First-principles data

[r²SCAN+rVV10] CdSn2As2 [I41/amd]: shear modulus of elasticity = 19 GPa, Young's modulus of elasticity = 51 GPa
[r²SCAN+rVV10] Ra11Bi10 [#71]: shear modulus of elasticity = 16 GPa, Young's modulus of elasticity = 39 GPa
[DFT (r2SCAN)] Ca2Zn6Si3 [#189]: shear modulus of elasticity = 49 GPa, Young's modulus of elasticity = 120 GPa
[r²SCAN+rVV10] Sr4In2N [I41/amd]: shear modulus of elasticity = 27 GPa, Young's modulus of elasticity = 65 GPa
[DFT (r2SCAN)] MgAu5Ga [P4/mmm]: shear modulus of elasticity = 24 GPa, Young's modulus of elasticity = 67 GPa
[DFT (r2SCAN)] NaCuO2 [C2/m]: shear modulus of elasticity = 37 GPa, Young's modulus of elasticity = 96 GPa
[DFT (r2SCAN)] Rb2CuF5 [#123]: shear modulus of elasticity = 17 GPa, Young's modulus of elasticity = 43 GPa
[DFT (r2SCAN)] MgRuGe [#129]: shear modulus of elasticity = 54 GPa, Young's modulus of elasticity = 137 GPa
[DFT (r2SCAN)] Sn3WO6 [C2/c]: shear modulus of elasticity = 15 GPa, Young's modulus of elasticity = 36 GPa
[DFT (r2SCAN)] ScTi7Nb8C16 [#2]: shear modulus of elasticity = 208 GPa, Young's modulus of elasticity = 500 GPa
[DFT (r2SCAN)] ZrNi5B2 [#11]: shear modulus of elasticity = 82 GPa, Young's modulus of elasticity = 219 GPa
[r²SCAN+rVV10] LaGaTe2 [#11]: shear modulus of elasticity = 33 GPa, Young's modulus of elasticity = 81 GPa
[DFT (r2SCAN)] TlP5 [#26]: shear modulus of elasticity = 14 GPa, Young's modulus of elasticity = 36 GPa
[DFT (r2SCAN)] MnFe6Ga6 [R-3m]: shear modulus of elasticity = 41 GPa, Young's modulus of elasticity = 111 GPa
[DFT (r2SCAN)] HoCo2Si2 [#139]: shear modulus of elasticity = 110 GPa, Young's modulus of elasticity = 270 GPa
[DFT (r2SCAN)] Tb2Tl [#59]: shear modulus of elasticity = 27 GPa, Young's modulus of elasticity = 71 GPa